Computed values

When a surface O atom (bonded to 2 Sn, and to Mo of the adsorbate; 0.1 Å below the adsorbate-free surface's top heavy atom) beside the adsorbed product of the step MoO2Cl2 → MoO2Cl* + Cl* on bare rutile-phase SnO2 (110) substrate (surface coverage 0.78 nm⁻²) is calculated with r2SCAN+rVV10 (remark: the product may have lower forms), the length of the shortest oxygen–tin bond is 2.13 Å, the max. O-Sn bond distance is 2.23 Å and the surface–adsorbate O–Mo bond length is 1.93 Å.